Calculated properties

| Crystal | Symmetry | Theory | Carbon 2p occupation number per atom | Occupied C 2p band center relative to the valence band maximum [eV] | Nitrogen 2p occupation number per atom | Occupied N 2p band center relative to the valence band maximum [eV] | Sulfur 3p occupation number per atom | Occupied S 3p band center relative to the valence band maximum [eV] |
|---|---|---|---|---|---|---|---|---|
| C6N4S2Cl2 | P21/c | r2SCAN+rVV10 | 2.4 | -5.90 | 3.5 | -4.14 | 3.0 | -4.79 |